First-principles data

compound, space group, measured, theory, result
greenockite (CdS), -, electron mass 0.2 m_e (0 K), r²SCAN, CBM effective mass 0.17 m_0
Na₂ZnSiSe₄, "I4̄2m, no. 121", -, r²SCAN, V/N 22.7 Å³/atom
RbH (rubidium hydride), "P6₃/mmc, no. 194", -, "r2SCAN, of the electrons alone, at long wavelengths", refraction index 1.520; Δn 0.022
AgGeTeI, "Pmn2₁, no. 31", -, r2SCAN+D4, V/N 31.0 Å³/atom